Relaxed structures from a DFT study of interstitial H at the Al core of the 30° Shockley partial in AlSb (F-43m)

They can include metastable forms and reference structures, such as a clean host or a free molecule. Learned potentials proposed many of the starting structures, and made any amorphous part.

The defect in the perfect supercell (Al288HSb288, charge -1), relaxed in r2SCAN:
577
Lattice="22.7057 -21.4071 0 22.7057 21.4071 0 0 0 17.4789" pbc="T T T"
Sb 22.706 -18.733 0.001
Al 25.227 -17.84 0.001
Sb 17.659 -15.166 0.001
Sb 25.229 -15.164 0.001
Al 20.181 -14.273 0.001
Al 27.752 -14.27 0.001
Sb 12.614 -11.594 0.001
Sb 20.182 -11.597 0.001
Sb 27.753 -11.595 0.001
Al 15.137 -10.703 0.001
Al 22.705 -10.704 0.001
Al 30.277 -10.7 -0.001
Sb 15.137 -8.027 0.001
Sb 22.705 -8.029 0.001
Sb 30.278 -8.026 0.001
Al 10.091 -7.135 0
Al 17.66 -7.136 0.001
Al 25.229 -7.137 0.001
Sb 10.092 -4.459 0
Sb 17.66 -4.46 0.001
Sb 25.22 -4.461 0.005
Sb 32.823 -4.455 0.014
Al 5.045 -3.567 0
Al 12.614 -3.567 0
Al 20.183 -3.569 0.001
Al 27.742 -3.57 0.007
Sb 5.047 -0.891 0
Sb 12.615 -0.891 0
Sb 20.184 -0.893 0.001
Sb 27.754 -0.893 0.004
Sb 35.324 -0.918 0.014
Sb 42.892 -0.895 0.002
Al -0.001 -0.003 0.002
Al 7.569 0.001 0
Al 15.138 0.001 0
Al 22.709 -0.001 0.002
Al 30.282 -0.006 0.003
Sb 7.57 2.677 0.001
Sb 15.139 2.676 0
Sb 22.708 2.675 0.001
Sb 30.276 2.674 0.004
Sb 37.842 2.672 0.001
Al 10.092 3.571 0.001
Al 17.662 3.568 0.001
Al 25.233 3.566 0.001
Al 32.796 3.577 0.007
Al 40.363 3.563 -0.001
Sb 10.094 6.245 0.001
Sb 17.662 6.243 0
Sb 25.231 6.242 0
Sb 32.795 6.252 0.005
Al 12.618 7.138 0.002
Al 20.185 7.137 -0.001
Al 27.754 7.134 0.002
Al 35.321 7.136 0.001
Sb 12.619 9.81 0.002
Sb 20.184 9.812 -0.002
Sb 27.752 9.811 0
Al 22.706 10.704 -0.001
Al 30.275 10.704 0
Sb 30.274 13.38 0
Al 25.227 14.271 -0.001
Sb 25.23 16.947 0
Sb 36.575 -4.455 2.141
Al 21.441 -17.842 2.185
Sb 21.444 -15.165 2.185
Sb 29.015 -15.162 2.185
Al 16.397 -14.274 2.186
Al 23.966 -14.272 2.185
Sb 16.398 -11.597 2.186
Sb 23.968 -11.596 2.186
Sb 31.539 -11.593 2.185
Al 11.352 -10.704 2.186
Al 18.92 -10.705 2.186
Al 26.492 -10.702 2.185
Sb 11.352 -8.027 2.185
Sb 18.921 -8.028 2.186
Sb 26.492 -8.027 2.186
Sb 34.063 -8.023 2.182
Al 13.875 -7.135 2.186
Al 21.444 -7.136 2.186
Al 29.017 -7.134 2.185
Al 36.59 -7.128 2.172
Sb 6.309 -4.459 2.184
Sb 13.875 -4.459 2.185
Sb 21.441 -4.46 2.188
Sb 29.018 -4.458 2.185
Al 8.831 -3.567 2.185
Al 16.398 -3.568 2.185
Al 23.964 -3.569 2.19
Al 31.549 -3.574 2.188
Al 39.099 -3.578 2.173
Sb 1.264 -0.893 2.185
Sb 8.831 -0.891 2.185
Sb 16.399 -0.892 2.185
Sb 23.969 -0.893 2.188
Sb 31.54 -0.895 2.191
Sb 39.102 -0.898 2.182
Al 3.784 0 2.185
Al 11.354 0.002 2.185
Al 18.923 -0.001 2.186
Al 26.495 -0.002 2.189
Al 34.068 -0.011 2.188
Al 41.622 -0.006 2.184
Sb 3.785 2.676 2.185
Sb 11.355 2.677 2.185
Sb 18.924 2.674 2.184
Sb 26.492 2.675 2.188
Sb 34.059 2.67 2.185
Sb 41.626 2.672 2.185
Al 6.307 3.57 2.185
Al 13.878 3.569 2.186
Al 21.447 3.567 2.185
Al 29.017 3.564 2.189
Al 36.581 3.562 2.185
Sb 13.879 6.243 2.186
Sb 21.446 6.243 2.184
Sb 29.014 6.242 2.187
Sb 36.581 6.241 2.186
Al 8.832 7.14 2.185
Al 16.4 7.143 2.182
Al 23.969 7.135 2.185
Al 31.535 7.139 2.19
Sb 16.397 9.818 2.176
Sb 23.969 9.811 2.184
Sb 31.534 9.815 2.187
Al 11.357 10.711 2.184
Al 18.921 10.707 2.182
Al 26.491 10.703 2.185
Sb 18.92 13.381 2.179
Sb 26.491 13.379 2.184
Al 21.441 14.272 2.182
Al 29.012 14.273 2.184
Sb 21.437 16.948 2.176
Al 23.96 17.837 2.182
Al 35.332 -3.577 4.339
Sb 22.706 -18.732 4.37
Al 25.227 -17.839 4.37
Sb 17.659 -15.166 4.371
Sb 25.229 -15.163 4.37
Al 20.181 -14.274 4.37
Al 27.752 -14.269 4.37
Sb 12.614 -11.597 4.37
Sb 20.183 -11.597 4.37
Sb 27.754 -11.594 4.371
Al 15.136 -10.705 4.37
Al 22.706 -10.704 4.37
Al 30.278 -10.7 4.37
Sb 15.136 -8.028 4.37
Sb 22.706 -8.028 4.371
Sb 30.278 -8.025 4.371
Al 10.091 -7.135 4.37
Al 17.659 -7.137 4.37
Al 25.231 -7.136 4.371
Al 32.805 -7.134 4.37
Sb 10.091 -4.459 4.37
Sb 17.657 -4.46 4.37
Sb 25.231 -4.46 4.371
Sb 32.802 -4.459 4.376
Sb 40.364 -4.46 4.363
Al 5.045 -3.567 4.368
Al 12.614 -3.567 4.37
Al 20.179 -3.568 4.371
Al 27.759 -3.571 4.372
Sb 5.047 -0.891 4.37
Sb 12.615 -0.891 4.37
Sb 20.184 -0.892 4.371
Sb 27.757 -0.894 4.374
Sb 35.32 -0.897 4.376
Sb 42.889 -0.894 4.369
Al -0.002 -0.002 4.369
Al 7.569 0.001 4.37
Al 15.138 0 4.37
Al 22.708 -0.001 4.372
Al 30.285 -0.008 4.38
Al 37.843 -0.009 4.37
Sb 7.57 2.677 4.37
Sb 15.139 2.675 4.37
Sb 22.707 2.675 4.371
Sb 30.277 2.671 4.374
Sb 37.842 2.671 4.371
Al 10.093 3.57 4.37
Al 17.662 3.568 4.368
Al 25.231 3.567 4.372
Al 32.802 3.562 4.372
Al 40.363 3.563 4.37
Sb 10.093 6.245 4.37
Sb 17.662 6.243 4.365
Sb 25.229 6.243 4.371
Sb 32.797 6.241 4.371
Al 12.617 7.138 4.369
Al 20.185 7.136 4.369
Al 27.753 7.134 4.372
Al 35.32 7.133 4.371
Sb 12.617 9.812 4.369
Sb 20.184 9.811 4.366
Sb 27.752 9.811 4.37
Al 15.14 10.708 4.364
Al 22.706 10.703 4.368
Al 30.273 10.707 4.37
Sb 15.137 13.381 4.363
Sb 22.706 13.379 4.366
Sb 30.273 13.383 4.37
Al 17.659 14.272 4.365
Al 25.228 14.271 4.368
Sb 25.23 16.947 4.365
Al 20.18 17.836 4.365
Al 36.586 -7.122 6.547
Sb 36.568 -4.451 6.537
Al 39.093 -3.577 6.547
Sb 16.403 9.805 6.546
Sb 21.452 16.946 6.546
Al 21.442 -17.842 6.555
Sb 21.444 -15.165 6.555
Sb 29.014 -15.162 6.555
Al 16.397 -14.274 6.556
Al 23.967 -14.272 6.555
Sb 16.398 -11.597 6.555
Sb 23.968 -11.596 6.555
Sb 31.538 -11.594 6.556
Al 11.352 -10.704 6.555
Al 18.92 -10.705 6.555
Al 26.492 -10.702 6.556
Sb 11.352 -8.027 6.555
Sb 18.921 -8.028 6.555
Sb 26.493 -8.027 6.556
Sb 34.065 -8.029 6.555
Al 13.875 -7.135 6.555
Al 21.444 -7.137 6.555
Al 29.018 -7.134 6.558
Sb 6.306 -4.458 6.554
Sb 13.875 -4.459 6.555
Sb 21.442 -4.461 6.554
Sb 29.016 -4.459 6.558
Al 8.829 -3.567 6.555
Al 16.398 -3.568 6.556
Al 23.965 -3.569 6.554
Al 31.548 -3.578 6.57
Sb 1.262 -0.892 6.554
Sb 8.831 -0.891 6.555
Sb 16.399 -0.892 6.556
Sb 23.969 -0.893 6.556
Sb 31.544 -0.898 6.568
Sb 39.107 -0.898 6.555
Al 3.784 0 6.555
Al 11.353 0.001 6.555
Al 18.923 0.001 6.556
Al 26.495 -0.003 6.559
Al 34.072 -0.008 6.57
Al 41.626 -0.005 6.554
Sb 3.785 2.676 6.555
Sb 11.354 2.676 6.555
Sb 18.923 2.676 6.555
Sb 26.492 2.674 6.556
Sb 34.058 2.672 6.558
Sb 41.626 2.673 6.556
Al 6.308 3.569 6.555
Al 13.877 3.569 6.555
Al 21.447 3.568 6.556
Al 29.017 3.564 6.559
Al 36.581 3.561 6.558
Sb 13.877 6.243 6.555
Sb 21.445 6.243 6.554
Sb 29.014 6.242 6.556
Sb 36.581 6.24 6.556
Al 8.832 7.139 6.555
Al 16.402 7.133 6.551
Al 23.969 7.135 6.556
Al 31.536 7.138 6.553
Sb 23.967 9.811 6.554
Sb 31.535 9.814 6.554
Al 11.358 10.706 6.555
Al 18.923 10.704 6.552
Al 26.49 10.703 6.555
Sb 18.922 13.379 6.55
Sb 26.49 13.38 6.554
Al 21.444 14.27 6.551
Al 29.011 14.273 6.555
Al 23.971 17.838 6.551
Sb 22.706 -18.732 8.74
Al 25.228 -17.84 8.74
Sb 17.66 -15.164 8.74
Sb 25.229 -15.164 8.74
Al 20.182 -14.273 8.74
Al 27.752 -14.271 8.74
Sb 12.614 -11.595 8.74
Sb 20.182 -11.596 8.74
Sb 27.752 -11.596 8.741
Al 15.137 -10.703 8.74
Al 22.705 -10.704 8.74
Al 30.276 -10.701 8.742
Sb 15.137 -8.027 8.74
Sb 22.706 -8.028 8.74
Sb 30.276 -8.028 8.744
Al 10.091 -7.135 8.74
Al 17.66 -7.136 8.74
Al 25.23 -7.136 8.741
Al 32.801 -7.135 8.739
Sb 10.091 -4.459 8.74
Sb 17.66 -4.46 8.74
Sb 25.223 -4.461 8.737
Sb 32.806 -4.469 8.749
Sb 40.381 -4.46 8.725
Al 5.044 -3.567 8.74
Al 12.613 -3.567 8.74
Al 20.183 -3.568 8.74
Al 27.747 -3.574 8.743
Sb 5.046 -0.892 8.74
Sb 12.615 -0.891 8.74
Sb 20.184 -0.892 8.74
Sb 27.755 -0.895 8.741
Sb 35.331 -0.898 8.749
Sb 42.89 -0.893 8.741
Al -0.002 -0.002 8.74
Al 7.568 0.001 8.74
Al 15.138 0.001 8.74
Al 22.709 -0.001 8.741
Al 37.843 -0.004 8.739
Sb 7.569 2.676 8.74
Sb 15.139 2.676 8.74
Sb 22.708 2.675 8.74
Sb 30.279 2.674 8.741
Sb 37.843 2.675 8.744
Al 10.092 3.569 8.74
Al 17.662 3.569 8.74
Al 25.233 3.565 8.742
Al 32.801 3.574 8.744
Al 40.364 3.565 8.742
Sb 10.093 6.244 8.74
Sb 17.661 6.244 8.74
Sb 25.23 6.242 8.74
Sb 32.795 6.25 8.737
Al 12.616 7.138 8.74
Al 20.184 7.136 8.739
Al 27.754 7.134 8.741
Al 35.32 7.135 8.741
Sb 12.617 9.811 8.741
Sb 20.183 9.811 8.739
Sb 27.752 9.811 8.74
Al 15.143 10.697 8.73
Al 22.705 10.704 8.739
Al 30.274 10.704 8.74
Sb 15.142 13.365 8.725
Sb 22.705 13.38 8.738
Sb 30.274 13.38 8.74
Al 17.66 14.271 8.736
Al 25.227 14.271 8.739
Sb 25.228 16.947 8.739
Al 20.191 17.836 8.729
Al 35.333 -3.577 8.768
Al 30.283 -0.006 8.757
Al 21.443 -17.841 10.925
Sb 21.445 -15.164 10.925
Sb 29.014 -15.164 10.925
Al 16.397 -14.272 10.925
Al 23.966 -14.272 10.925
Sb 16.398 -11.595 10.925
Sb 23.967 -11.596 10.925
Sb 31.538 -11.596 10.926
Al 11.353 -10.704 10.925
Al 18.921 -10.704 10.925
Al 26.49 -10.702 10.925
Sb 11.352 -8.027 10.925
Sb 18.921 -8.027 10.925
Sb 26.492 -8.027 10.925
Sb 34.062 -8.026 10.927
Al 36.603 -7.173 10.926
Al 13.875 -7.135 10.925
Al 21.445 -7.136 10.925
Al 29.014 -7.121 10.926
Sb 6.307 -4.459 10.924
Sb 13.875 -4.459 10.925
Sb 21.444 -4.46 10.925
Sb 36.673 -4.525 10.863
Sb 29.024 -4.449 10.911
Al 8.829 -3.567 10.925
Al 16.398 -3.568 10.925
Al 23.969 -3.57 10.926
Al 39.147 -3.577 10.926
Sb 1.261 -0.893 10.925
Sb 8.831 -0.891 10.925
Sb 16.4 -0.892 10.925
Sb 23.97 -0.893 10.926
Sb 31.538 -0.894 10.939
Sb 39.103 -0.896 10.928
Al 3.783 -0.001 10.925
Al 11.353 0.002 10.925
Al 18.924 0 10.925
Al 26.497 -0.004 10.927
Al 41.622 -0.005 10.927
Sb 3.784 2.675 10.925
Sb 11.354 2.677 10.925
Sb 18.923 2.675 10.925
Sb 26.494 2.673 10.926
Sb 34.052 2.66 10.912
Sb 41.628 2.674 10.926
Al 6.307 3.568 10.925
Al 13.877 3.57 10.925
Al 21.447 3.567 10.925
Al 29.02 3.563 10.927
Al 36.567 3.562 10.926
Sb 13.877 6.244 10.925
Sb 21.446 6.243 10.925
Sb 29.015 6.242 10.926
Sb 36.581 6.241 10.925
Al 8.831 7.138 10.925
Al 16.4 7.14 10.925
Al 23.969 7.135 10.925
Al 31.538 7.135 10.925
Sb 16.397 9.814 10.925
Sb 23.968 9.811 10.924
Sb 31.535 9.812 10.925
Al 11.356 10.709 10.927
Al 18.92 10.706 10.923
Al 26.49 10.703 10.925
Sb 18.92 13.38 10.924
Sb 26.49 13.38 10.924
Al 21.441 14.272 10.923
Al 29.012 14.272 10.924
Sb 21.441 16.948 10.925
Al 23.963 17.837 10.924
Al 31.578 -3.573 10.954
Al 34.077 -0.041 10.955
H 34.142 -2.733 11.087
Al 34.938 -3.297 12.447
Sb 22.704 -18.734 13.11
Al 25.226 -17.842 13.11
Sb 17.665 -15.155 13.11
Sb 25.226 -15.167 13.11
Al 20.186 -14.268 13.11
Al 27.748 -14.276 13.11
Sb 12.614 -11.596 13.11
Sb 20.185 -11.592 13.11
Sb 27.745 -11.603 13.11
Al 15.137 -10.704 13.11
Al 22.707 -10.702 13.11
Al 30.267 -10.712 13.11
Sb 15.137 -8.027 13.11
Sb 22.707 -8.027 13.11
Sb 30.263 -8.043 13.109
Al 32.793 -7.176 13.13
Al 10.091 -7.135 13.109
Al 17.66 -7.136 13.11
Al 25.231 -7.135 13.109
Sb 10.091 -4.459 13.109
Sb 17.66 -4.46 13.11
Sb 25.232 -4.459 13.11
Sb 40.364 -4.456 13.134
Al 5.044 -3.568 13.109
Al 12.614 -3.567 13.11
Al 20.183 -3.569 13.11
Al 27.761 -3.575 13.098
Sb 5.046 -0.892 13.11
Sb 12.615 -0.891 13.11
Sb 20.185 -0.892 13.11
Sb 27.753 -0.896 13.114
Sb 42.888 -0.895 13.111
Al 7.568 0.001 13.11
Al 15.139 0.001 13.11
Al 22.709 -0.002 13.11
Al 30.277 -0.002 13.112
Al 37.879 0.018 13.13
Sb 7.569 2.676 13.11
Sb 15.139 2.676 13.11
Sb 22.709 2.675 13.11
Sb 30.279 2.676 13.114
Sb 37.853 2.692 13.108
Al 10.092 3.57 13.11
Al 17.662 3.569 13.109
Al 25.233 3.565 13.11
Al 32.807 3.563 13.098
Al 40.371 3.577 13.11
Sb 10.093 6.245 13.11
Sb 17.661 6.244 13.109
Sb 25.231 6.242 13.11
Sb 32.798 6.242 13.11
Al 12.616 7.14 13.11
Al 20.184 7.137 13.109
Al 27.754 7.134 13.11
Al 35.32 7.134 13.109
Sb 12.617 9.813 13.111
Sb 20.182 9.812 13.108
Sb 27.752 9.811 13.109
Al 15.14 10.712 13.115
Al 22.705 10.704 13.108
Al 30.274 10.704 13.109
Sb 15.133 13.379 13.134
Sb 22.704 13.38 13.108
Sb 30.274 13.38 13.109
Al 17.651 14.277 13.105
Al 25.226 14.271 13.109
Sb 25.228 16.947 13.109
Al 20.176 17.834 13.115
Al 22.701 21.404 13.11
Sb 32.703 -4.529 13.167
Sb 35.354 -0.78 13.168
Sb 36.443 -4.363 15.046
Al 21.44 -17.843 15.295
Sb 21.444 -15.165 15.295
Sb 29.015 -15.163 15.295
Al 16.398 -14.271 15.295
Al 23.966 -14.273 15.295
Sb 16.398 -11.595 15.295
Sb 23.966 -11.597 15.295
Sb 31.54 -11.593 15.294
Al 11.353 -10.704 15.294
Al 18.921 -10.704 15.295
Al 26.489 -10.704 15.295
Sb 11.353 -8.027 15.294
Sb 18.921 -8.027 15.295
Sb 26.489 -8.028 15.295
Sb 34.086 -8.029 15.304
Al 13.876 -7.135 15.294
Al 21.445 -7.136 15.295
Al 29.014 -7.136 15.296
Al 36.581 -7.011 15.288
Sb 6.307 -4.459 15.294
Sb 13.876 -4.459 15.294
Sb 21.444 -4.46 15.295
Sb 28.995 -4.46 15.303
Al 8.829 -3.567 15.294
Al 16.399 -3.568 15.294
Al 23.969 -3.57 15.294
Al 31.519 -3.575 15.337
Al 38.986 -3.609 15.287
Sb 1.262 -0.893 15.294
Sb 8.831 -0.891 15.294
Sb 16.4 -0.892 15.295
Sb 23.968 -0.893 15.296
Sb 31.541 -0.895 15.298
Sb 39.114 -0.918 15.304
Al 3.783 0 15.294
Al 11.353 0.001 15.294
Al 18.924 0 15.295
Al 26.494 -0.004 15.296
Al 34.061 0.019 15.337
Al 41.622 -0.01 15.299
Sb 3.785 2.676 15.295
Sb 11.354 2.677 15.295
Sb 18.923 2.676 15.294
Sb 26.494 2.673 15.296
Sb 34.052 2.693 15.303
Sb 41.626 2.67 15.294
Al 6.307 3.569 15.295
Al 13.877 3.57 15.294
Al 21.447 3.567 15.294
Al 29.018 3.566 15.296
Al 36.582 3.566 15.295
Sb 13.877 6.244 15.294
Sb 21.446 6.243 15.294
Sb 29.014 6.243 15.296
Sb 36.581 6.245 15.295
Al 8.832 7.141 15.295
Al 16.401 7.137 15.295
Al 23.969 7.135 15.294
Al 31.538 7.135 15.294
Sb 16.401 9.809 15.295
Sb 23.968 9.811 15.293
Sb 31.536 9.812 15.294
Al 11.361 10.711 15.299
Al 18.921 10.709 15.293
Al 26.49 10.703 15.294
Sb 18.917 13.382 15.292
Sb 26.49 13.379 15.293
Al 21.439 14.271 15.293
Al 29.012 14.272 15.294
Sb 21.447 16.947 15.295
Al 23.966 17.838 15.295
Al 35.377 -3.609 17.366
Al 32.803 -7.129 17.472
Sb 40.343 -4.455 17.453
Al 37.838 -0.008 17.472
Al 15.135 10.725 17.47
Sb 15.126 13.399 17.453
Sb 22.705 13.379 17.477
Al 17.649 14.279 17.476
Al 20.162 17.835 17.47
